{"compound": "In4Ga3PAs6", "space_group": "P1", "system": "neutral As on the Ga site (site 3 of 3), 28 atoms/cell", "method": "DFT-HSE06", "theoretical largest gap near EF [eV]": 0.384, "theoretical energy gap between occupied and unoccupied states [eV]": 0.384}
{"compound": "Ni6Cu3Sn2Sb", "space_group": "P-3m1", "system": "Li substitutional on Ni (next to 4 Cu, 1 Sb and 3 Sn), sublattice concentration 1/24", "method": "DFT-HSE06", "density of states N(E) averaged over approximately EF ± 0.4 eV [states/eV per atom]": 0.356}
{"compound": "Mg3LaY2Ir3 (010) surface", "space_group": "Amm2", "system": "film 6.3 angstroms in thickness", "method": "HSE12", "remark": "doubtful", "work function [eV]": 3.20}
{"compound": "Zr2TiGeO8", "space_group": "C2/m", "system": "neutral O vacancy (next to 1 Ge, 1 Ti and 1 Zr), 36 atoms/cell", "method": "DFT-HSE06", "average outward relaxation of the first-neighbor shell around the defect [Å]": 0.163, "maximum host-atom displacement [Å]": 0.395}
{"compound": "Mg2VI6", "space_group": "P-31m", "system": "neutral I on the Mg site, 27 atoms/cell", "method": "HSE06+D3(BJ)", "remark": "doubtful: the moment doesn't fit the electron count, so bands are partly filled on this k-mesh", "theoretical largest gap near EF [eV]": 2.303, "theoretical energy gap between occupied and unoccupied states [eV]": 0.000, "total spin magnetic moment of the cell [Bohr magnetons]": 9, "largest atomic spin magnetic moment [Bohr magnetons]": 2.795}
{"compound": "V4ZnC2S (11-20) surface", "space_group": "P-6m2", "system": "film 6.0 angstroms in thickness", "method": "DFT-r2SCAN", "surface energy per unit area [J/m2]": 2.35}
{"compound": "BaSnF6", "space_group": "R-3m", "method": "DFT-PBEsol", "optical transition energy (median) [eV]": 12.75}
{"compound": "CoCu4", "system": "(0001)-cut slab, slab thickness ca. 10 Å, Miller indices {111} in the underlying cubic lattice, Ru substitution at the outermost Cu positions", "method": "MS-B86bl", "work function [eV]": 5.51}
{"compound": "TiTa2AlC2", "space_group": "P6_3/mmc", "system": "Si substitutional on Al, sublattice concentration 1/8", "method": "DFT-r2SCAN", "energy of substitution [eV]": 0.30}
{"compound": "Ni2AgIn2", "space_group": "P3m1", "system": "(11-20) surface, 4.3 Å film", "method": "DFT-r2SCAN", "work function [eV]": 4.35}
{"compound": "HfCuSn", "space_group": "P4/nmm", "method": "vdW-DF-C09", "density of states N(E) averaged over approximately EF ± 0.4 eV [states/eV per atom]": 0.414}
{"compound": "tantalum pentoxide (Ta2O5)", "space_group": "C2/m", "measured": "Ta2O5 (phase not stated): refractive index = 2.24 (single crystal, at 514.5 nm)", "method": "HSE06+BSE", "binding energy Eb of the lowest-energy direct exciton [eV]": 0.773, "E_opt (first bright exciton) [eV]": 4.105, "BSE refractive index at 589 nm": 2.070}